[r2SCAN+rVV10] clean p(2×2)-reconstructed Si(100) surface with asymmetric dimers, band of the symmetric C-H stretch of CH3 bonded to N (the higher in wavenumber of 2 such; one mode per cell) at the reacting site after the step Hf(NEtMe)4 → Hf(NEtMe)3* + NEtMe*, in-plane cell area of 1.2 nm² (remark: the product may have lower forms): harmonic wavenumber = 2986 cm-1, anharmonic wavenumber (Morse estimate) = 2853 cm-1, harmonic wavenumber with D in place of H = 2145 cm-1
[PBEsol] fully passivated Ge(100)-2×1 with one OH on each dimer atom along one side of the row and one H on each along the other, band of the Hf-N stretch of N bonded to two C and Hf (mixed with the rock of CH3 bonded to C; rock of CH3 bonded to N; the highest in wavenumber of 3 such; one mode per cell) at the reacting site after the step O-H* + Hf(NEtMe)4 → O-Hf(NEtMe)3* + HNEtMe, in-plane cell area of 1.3 nm² (remark: the product may have lower forms): harmonic wavenumber = 559 cm-1
[PBEsol at r2SCAN's lattice] beta-Si₃N₄, aluminum–carbon defect pair (Al(Si)–C(Si)), charge -1, Cs symmetry, local vibrational mode: the highest of 2, in a phonon gap (remark: its lab check passed, but had no case like this): harmonic wavenumber = 818 cm-1
[r2SCAN+rVV10] OH-terminated α-cristobalite SiO₂(101) with 4.9 single Si-OH groups per nm², band of the bend of OH bonded to two Hf (the higher in wavenumber of 2 such; one mode per cell) at the reacting site after the step Hf-O-H* + HfCl4 → Hf-O-HfCl3* + HCl (earlier: HfCl4 binds at O-H and loses Cl as HCl, then H2O replaces the grafted group's Cl with OH, releasing HCl (three times)), in-plane cell area of 1.6 nm² (remark: such values missed their lab check in r2SCAN+rVV10; the product may have lower forms): harmonic wavenumber = 791 cm-1
[HSE06 at r2SCAN's lattice] monoclinic HfO₂, aluminum–hydrogen defect pair (Al(Hf)–Hᵢ), charge -2, C1 symmetry, local vibrational mode: the 2nd highest of 3: harmonic wavenumber = 1324 cm-1
[r2SCAN+rVV10] bare Ru(0001), band of the symmetric C-H stretch of CH3 bonded to O (one mode per cell) at the reacting site before the step OMe* + H* → MeOH (earlier: MeOH dissociates at a bond to H), 1.0 nm² cell (remark: such values missed their lab check in r2SCAN+rVV10): harmonic wavenumber = 2998 cm-1, anharmonic wavenumber (Morse estimate) = 2867 cm-1, harmonic wavenumber with D in place of H = 2143 cm-1
[ωB97X-D3(BJ)] gaseous MnOCl⁻, sextet, anion of: chlorooxomanganese: harmonic wavenumber (mode 1 of 4 in ascending order) = 113 cm-1, harmonic wavenumber (mode 2 of 4 in ascending order) = 115 cm-1, harmonic wavenumber (mode 3 of 4 in ascending order) = 309 cm-1, harmonic wavenumber (mode 4 of 4 in ascending order) = 826 cm-1
[r²SCAN] 4H-SiC, magnesium–magnesium defect pair (Mg(Si)–Mg(Si)), 4H polytype, charge -1, C1 but nearly Cs symmetry, local vibrational mode: the 3rd highest of 3, mostly of atoms other than the defect's Mg, in a phonon gap (remark: its lab check passed, but had no case like this; the ground state's spin is unsure; a nearby empty level may soften the modes too much): harmonic wavenumber = 651 cm-1, harmonic wavenumber (²⁶Mg in place of ²⁴Mg at the defect's Mg) = 650 cm-1